First-principles data

CrRh6Cu in P4/mmm was studied in r²SCAN, where its product of resistivity and electron mean free path along the least favourable axis equals 11.5 ×10⁻¹⁶ Ω m².
Within r²SCAN, Nb4GeC2S in P-6m2, hexagonal is found to have a formation enthalpy of -0.77 eV per atom.
Within r²SCAN, Pd2PtAg5 in Pbam, orthorhombic is found to have a Fermi-level density of states g(EF) in the presence of SOC of 0.35 per eV per atom.
KMgHBr2 in P4/mmm, tetragonal was studied in r²SCAN, where its hole effective mass in the ab plane equals 0.90 m₀ and its mh* (∥ c) equals 1.1 m₀.
CaAl2Ge2O8 in P-3, trigonal was studied in HSE06, where its calculated band gap Eg equals 5.67 eV.
Within r²SCAN, CaPd2F8 in C2/m is found to have a Vzz(Ca) of 3.00 ×10²¹ V/m², a calcium electric field gradient (EFG) asymmetry parameter of 0.18, a Ca quadrupolar coupling magnitude of 2.96 MHz and a highest pure quadrupole resonance frequency of calcium of 0.632 MHz.
LiAc2FeO6 in Fm-3m, cubic was studied in r2SCAN+U, where its magnitude of the spin contribution to the iron magnetic moment in the presence of SOC equals 2.66 Bohr magnetons.
Within r2SCAN shifted to the HSE06 gap, RbLiRuF6 in P312 is found to have a RI at 589 nm (polarization ⊥ c) of 1.53 and an index of refraction along c at a wavelength of 589 nm of 1.51.
SrCaPb2Br8 in P2/m, monoclinic was studied in r2SCAN+rVV10 shifted to the HSE06 gap, where its direct absorption edge (α = 1 μm⁻¹) equals 4.37 eV, its calculated absorption edge offset above Eg equals 0.39 eV, its direct absorption edge (α = 10 μm⁻¹) equals 4.76 eV, its 589 nm absorption coefficient due to k-conserving transitions equals 0.00 per μm and its η_max of an ideal 0.5 μm thick solar cell (direct transitions only) equals 0.0 %.
Within r²SCAN, Sb-121 Mossbauer data on Ni6Sb in R-3m, rhombohedral is found to have an isomer shift (IS) at the Sb site relative to InSb of 3.31 mm/s, a Sb quadrupole coupling constant of -1.36 mm/s, a Vzz(Sb) of 3.10 ×10²¹ V/m² and an antimony electric field gradient (EFG) asymmetry parameter of 0.00.
Au7Sn2Ge2 in C2/m was studied in r²SCAN, where its width of the hyperbolic frequency range equals 0.00 eV and its average interband dielectric loss factor ε″ over the 800–2500 nm band equals 69.
Within r²SCAN, Y3CuAl3Si2 in P-62m, hexagonal is found to have an average volume per atom of 19.1 A^3/atom.
Within r²SCAN, Hf2Ni4AlSi3 in P-4m2, tetragonal is found to have a product of resistivity and electron mean free path along the least favourable axis of 12.8 ×10⁻¹⁶ Ω m².
Ni2SbO3 in P-1, triclinic was studied in r2SCAN+U, where its electron density-of-states effective mass equals 1.0 m₀, its conduction-band effective DOS at 300 K equals 2.7e+19 per cm³, its CB1–CB2 separation within the CBM spin channel equals 0.56 eV, its hole effective mass equals 3.3 m₀, its effective hole mass for density of states calculations equals 5.5 m₀ and its effective DOS Nv (T = 300 K) equals 3.2e+20 per cm³.
Within r2SCAN+U, PbCrO(BO3) in Pnma, orthorhombic is found to have a first-neighbor distance r(B–O) of 1.38 Å, a first-neighbor distance r(Cr–O) of 1.94 Å and a first-neighbor distance r(Pb–O) of 2.31 Å.
Nb3Sb2Te5 in I-43m, cubic was studied in r²SCAN, where its r2SCAN-calculated gap in the absence of spin-orbit effects equals 1.05 eV.